elemental silicon (Si), substitutional Sb impurity (Sb_Si), charge state +1 / HSE06 hybrid DFT / distance between Sb and its 4 nearest Si neighbours: 2.54 angstrom / longitudinal force constant ΦL(Sb–Si) for the 4 Si atoms nearest to Sb: 7.8 eV/Å²
Si vacancy near the interface of pseudomorphic Si0.75Ge0.25 on Si(001), d_int = 0.7 Å in Si0.75Ge0.25 (interface #1), 1NN shell: 1 Ge, 3 Si / r2SCAN meta-GGA (remark: one site in one model; shallow levels aren't counted) / stable charge state q at EF = EV (Si0.75Ge0.25): 0.00 e / favored charge state under n-type-limit conditions, EF = EC of Si0.75Ge0.25: -2 e
pair of neutral Sc and Rb atoms in vacuum, lowest potential curve found, separated-atom asymptote set to zero / scalar-relativistic r²SCAN (remark: not checked against measurements) / interatomic potential at 0.25 Å: 8356.7 eV / interatomic potential at 0.3 Å: 5481.1 eV / interatomic potential at 0.35 Å: 3816.1 eV / interatomic potential at 0.4 Å: 2657.3 eV / interatomic potential at 0.45 Å: 1874.3 eV / interatomic potential at 0.5 Å: 1365.5 eV
gas-phase ion-pair formation e⁻ + BHEt → BEt⁺ (rearranged) + H⁻ + e⁻ / CCSD(T)//ωB97X-D3(BJ) (remark: not checked against measurements) / 0 K thermochemical threshold energy: 11.01 eV
α-cristobalite SiO2(101) with 4.9 single silanols per nm², C atom (bonded to 3 H and O; one of 4 alike) of intact adsorbed Sn(OMe)4, coverage 0.61 per nm² / r²SCAN ΔSCF on r²SCAN+rVV10 geometries (remark: its lab check passed, but had no case like this) / C 1s core-electron binding energy (CEBE) from the adsorbate-free substrate's vacuum level on a scale anchored to one measured line: 291.55 eV
gas-phase reaction Hf(NEtMe)(OMe)3 → HfH(OMe)3 + MeN=CHMe / r²SCAN-D4//PBE0-D3(BJ) (remark: not checked against measurements; the saddle lies below the separated products) / enthalpy of activation at 298 K (one step): 156.8 kJ/mol
gas-phase dissociation Ir(CO)(CNMe) → Ir(CO) + CNMe, CNMe: methyl isocyanide / PBE0-D3(BJ)//ωB97X-D3(BJ) (remark: not checked against measurements) / energy required to break the bond at T = 0 K: 2.47 eV
C54 TiSi2(001) / 7.7 N atoms per nm² / bcc Mo(110) junction, bottom → top, 4:11 surface cells, max. strain 2%, θ = 13° between close-packed rows of successive crystals, axes a < b < c / r2SCAN meta-GGA (remark: an idealized interface; a lower structure may exist) / Bader net charge per nm² of interface, N: -11.4 e/nm²